PBE gives ordered Sn₀.₇₅Ge₀.₂₅O₂ (Cmmm) a volume of 11.9 Å^3/atom.

r2SCAN predicts that a substitutional gold impurity (Au(Ni)) in face-centered cubic Ni (1 in every 27 substituted) has an average DOS within approximately ±0.4 eV of the Fermi level of 1.170 states/eV per atom, a spin polarisation near the Fermi level of -74.27 % and a maximum spin magnetic moment on a single atom of 0.776 μB.

PBEsol predicts that Ga substituting for Si in beta-tin Si (I41/amd) (1 in 32) has an average DOS within approximately ±0.4 eV of the Fermi level of 0.370 states/eV per atom.

PBE predicts that ordered Sn₀.₁₂₅Si₀.₃₇₅Ge₀.₅ (P3m1) has an average DOS within approximately ±0.4 eV of the Fermi level of 0.092 states/eV per atom.